Computed values

## CuZr2GeSi3 in Cmcm, interstitial O atom
r2SCAN results
change in the cell's net magnetic moment due to a single oxygen interstitial: 0.00 Bohr magnetons